Simulation summary

amorphous mixed oxide of indium, gallium and zinc in the atomic proportions 1:2:1, O atom (bonded to 3 Ga; to 2 Ga and 1 Zn without the defect; 2.80 Å from the defect) at interstitial H (charge -1; as H on metal; nearest metals Zn at 1.5 Å, Ga at 2.1 Å, In at 3.3 Å, Zn at 3.4 Å and Ga at 3.5 Å)
functional: r2SCAN meta-GGA
remark: such values missed their lab check; a learned potential made the glass; usually not the lowest form at this charge; includes a lasting rearrangement of the glass
C_Q(¹⁷O): 5.11 MHz
η (EFG): 0.88

amorphous InGaZnO4 (cooled at 270 K/ps), O atom (neighbours Ga at 1.84 Å (which has 4 O), Zn at 1.99 Å (4 O), Zn at 2.04 Å (4 O); 1.84 Å from the defect) at an O vacancy holding one H (charge +1; as H on metal; the missing O was bonded to 1 In and 2 Zn; nearest metals Zn at 1.8 Å, In at 2.2 Å, Zn at 2.3 Å, In at 2.8 Å and Ga at 3.1 Å)
functional: HSE06 on r2SCAN geometries
remark: such values missed their lab check; a learned potential made the glass; includes a lasting rearrangement of the glass; the sign means little, as η is near 1
C_Q(¹⁷O): 2.75 MHz
η (EFG): 0.92

beta-Ga2O3 (C2/m), Ni on Ga's site, on the Ga site with 6 O neighbours at a mean 2.00 Å, net spin 0 μB at charge +1 and 1 μB at charge 0
functional: DD-r2SCAN
remark: a lower electronic state was found; such barriers missed their lab check, and real ones can be far lower
Marcus electron-capture barrier, q = +1: 2.20 eV

model ruthenium native oxide, disordered RuO2 on Ru(0001), OH density 3.8 per nm², reaction BuPO3H2 → O2P(OH)Bu* + H* (by O-H scission; BuPO3H2 = butylphosphonic acid), lateral cell area 1.57 nm², under 10 Pa of gas
functional: transition-state theory on r2SCAN+rVV10
remark: this method missed its lab check on sticking probabilities; a lower path may exist; a lower, reacted state exists; a structure isn't fully relaxed; one patch of a glass that a learned potential made
log10 of the attempt frequency for reaction from the adsorbed state in s⁻¹ at 250 °C: 12.6
log10 of the first-order rate constant for reaction of the adsorbed species, in s⁻¹, at 250 °C: 10.4

gaseous SnH2(NH3), name: amminedihydridotin
functional: B2GP-PLYP-D3(BJ)//ωB97X-D3(BJ)
remark: not checked against measurements
vertical ionisation energy (VIE): 7.74 eV
adiabatic IP: 7.28 eV
adiabatic EA with the anion optimized to a complex of weakly interacting fragments: 0.51 eV
vertical detachment energy (VDE) of the anion as a loosely bound fragment complex: 1.32 eV

4H-SiC (P63mc), S incorporated on the Si sublattice, lowest-energy configuration for each charge state
functional: HSE06 hybrid DFT
remark: the same atoms are lower as another defect; a charge isn't stable at this strain; not checked against measurements
(+2/+1) charge transition level above the VBM at -2% biaxial strain in the (001) plane: 2.290 eV

Cs (P63/mmc), cell and coordinates from the r²SCAN meta-GGA
functional: HSE06 + Boltzmann transport with a constant mean free path
remark: not checked against measurements
Δρ_⊥/ρ_0 (orbital, averaged over three axes, Bλ = 100 T·nm): 0.19 %
Δρ_⊥/ρ_0 (orbital, averaged over three axes, Bλ = 1000 T·nm): 3.3 %
longitudinal orbital magnetoresistance Δρ/ρ at Bℓ = 100 T nm, averaged over three axes: 0.074 %
longitudinal orbital magnetoresistance Δρ/ρ at Bℓ = 1000 T nm, averaged over three axes: 1.2 %

isolated system of one neutral selenium atom and one neutral mercury atom, spin treatment: unrestricted, state: lowest found
functional: scalar-relativistic PBE0
remark: unlike r2SCAN's
net number of unpaired electrons at 0.35 Å: 2
net number of unpaired electrons at 2.4 Å: 0.00

gas-phase reaction InH2(OSiMe3) → InH2 + OSiMe3
functional: CCSD(T)//PBE0-D3(BJ)
remark: not checked against measurements
bond-breaking enthalpy at 298 K: 412.9 kJ mol⁻¹

N at the Σ11 (332)[1-10] symmetric tilt grain boundary in bcc Mo, interstitial, 4.3 solute atoms per nm²
functional: LAK + Landauer transport
remark: the same calculation in r2SCAN missed its lab check on pure metals' clean boundaries; may not be converged
added area-specific resistance vs. the undoped boundary: 0.172 fΩ m²
area-normalized resistance: 1.13 fΩ m²
R̄: 56.6 %
area-normalised Landauer conductance, G/A: 0.5013 ×10¹⁵ S/m²

SiH3(NMe2) adsorbed on W(110), with half a layer of O in threefold hollows (2×1), coverage 0.88 per nm², reacted: split into SiC2H8N (on O) and H (on W), 1 Si-H bond opened
functional: rev-vdW-DF2
remark: not checked against measurements; other products may be lower
ΔE_ads, reactive, from the gas phase (exothermic < 0): -1.64 eV

beta-Si3N4, Si self-interstitial, charge -1, spin 1/2, about Cs symmetry, nucleus: N with 3 Si at 1.74 to 1.76 Å, 2.89 Å from the atom with the most spin
functional: r2SCAN on HSE06 geometries
¹⁴N NQCC: -2.71 MHz
spin-up minus spin-down electron count in the atom's Voronoi cell: -0.005 electrons

the aqueous cleavage of the Si-N bond of Si(OH)F2-NHSiH3 (a cluster model of silicon nitride) by H3PO4, 3 further explicit waters, etchant at 1 mol/L, associative path
functional: ωB97M-V/SMD//B3LYP-D4
remark: this method missed its lab check
electronic energy of the entrance-channel complex relative to the separated-reactant asymptote: -44.3 kJ mol⁻¹
electronic energy of the first transition state (Si-O bond formation) relative to the separated reactants: -40.5 kJ mol⁻¹
ΔE_elec of the first intermediate (adduct) vs. separated reactants: -57.2 kJ mol⁻¹
electronic energy ΔE of the second TS (transfer of H) measured from the separated reactants: -42.3 kJ mol⁻¹
INT2 (adduct) electronic energy relative to infinitely separated reactants: -77.2 kJ mol⁻¹
relative electronic energy of the product complex (separated reactants set to zero): -98.1 kJ mol⁻¹

gas-phase dissociative electron attachment e⁻ + n-C3F7OCH3 → n-C3F7 + OCH3⁻, parent molecule: heptafluoropropyl methyl ether
functional: B2GP-PLYP-D3(BJ)//ωB97X-D3(BJ)
remark: not checked against measurements
thermochemical reaction threshold ΔE(0 K): 2.68 eV

SiBr3I bound to the silicon-terminated (10-11) face of hexagonal-phase MoSi2
functional: RPBE//rev-vdW-DF2
remark: the same calculation in rev-vdW-DF2 missed its lab check
energy of adsorption (negative = exothermic): 0.29 eV
formation energy (gas-phase reference states: HBr, SiH4, HI, H2): -2.26 eV

gas-phase electron–MoCl5(NCO) collision process yielding the MoCl4(NCO)⁺ fragment ion, a neutral Cl atom and 2 free electrons
functional: r2SCAN-D4//ωB97X-D3(BJ)
remark: not checked against measurements
thermochemical reaction threshold ΔE(0 K): 10.37 eV